Simulation summary

Within PBEsol, the (001) tetragonal gadolinium orthoniobate surface (film thickness 5.5 Å) is found to have a valence band maximum below the vacuum level of 7.11 eV.
Within r2SCAN, a Pt substitutional on Zn (Pt_{Zn}) (6-fold site) in dizinc titanate (Zn2TiO4) (P4322) (on 1 of 8 sublattice sites) is found to have an a-axis length of 5.967 Å, a unit cell dimension c of 8.629 Å, an average bond length at the dopant site (6 nearest neighbors) of 2.268 Å and a relative change in volume per atom of 1.863 %.